With TASK, we obtain for interstitial H near the SiO2/Si(110) interface (1.3 Å from interface 1 in a-SiO2, bonded to 2 Si for q = +1 and to 1 Si for q = -1) (remark: one site in one model; its rebonding leaves an atom further out short of a bond; its depth differs with its charge; the same calculation in HSE06 missed its lab check) a transition level above valence band of Si (+1/-1) of 0.52 eV.